First-principles data

1. Ruddlesden-Popper Rb3Cd2Cl7: vdW-DF3-opt1 (remark: doubtful: it includes the strain energy of another functional's geometry) formation energy -1.7 eV/atom
2. Ru4Rh(10-10) surface in P-3m1, No. 164, t_film = 9.3 Å: DFT-PBEsol work function 4.9 eV
3. Ba2Sn3O8(110) surface in C2/m, No. 12, t_film = 5.7 Å: DFT-HSE06 E_vac − E_CBM 2.2 eV
4. TiHg in P4/mmm, (110) surface, 12.7 Å film: DFT-r2SCAN work function 4.0 eV
5. NaAlSe2(110) surface in I-42d, No. 122, t_film = 7.0 Å: MVS E_vac − E_CBM 2.1 eV
6. LaPt4Zn in F-43m, No. 216, neutral N interstitial defect (N_i), relative to the pure elements, supercell of 24 atoms: SevenNet-l3i5 (machine-learned potential) E_f 1.0 eV
7. In4SbTe3 in I4/mmm, (100) surface, 12.3 Å film: DFT (LDA) computed band gap Eg 0.0 eV
8. Mg2Ni3In(10-10) surface in P63/mmc, No. 194, t_film = 8.8 Å: r2SCAN+rVV10 D(E) averaged from about 0.2 eV below to about 0.2 eV above EF 0.610 states/eV per atom
9. Au4Ag in I4/mmm, No. 139, Mg on the Ag site (Mg_Ag), substitution level 1/5: DFT-HSE06 D(E) averaged from about 0.4 eV below to about 0.4 eV above EF 0.219 states/eV per atom
10. Fe4PdPt4 in I4/mmm, No. 139: DFT-PBEsol formation energy -0.1 eV/atom
11. LiMnIrO6(11-20) surface in P312, No. 149, t_film = 5.0 Å: r2SCAN+rVV10 magnetization M 0.3 μB per atom
12. AgInBi in F-43m, No. 216, neutral Ag-on-In antisite defect (Ag_In), simulation box of 24 atoms: DFT-PBEsol (remark: doubtful) D(E) averaged from about 0.4 eV below to about 0.4 eV above EF 0.496 states/eV per atom